With r2SCAN, we obtain for an O atom (bonded to 1 In, 1 Ga and 1 Zn; 3.56 Å from the defect) at interstitial H (charge +1; as a hydroxyl; nearest metals Zn at 2.5 Å, Zn at 2.5 Å, In at 2.6 Å, In at 2.8 Å and In at 3.1 Å) in non-crystalline InGaZnO4 (remark: such values missed their lab check; a learned potential made the glass; includes a lasting rearrangement of the glass) a ¹⁷O quadrupole coupling constant (C_Q) of 5.00 MHz and a quadrupole asymmetry parameter η of 0.58.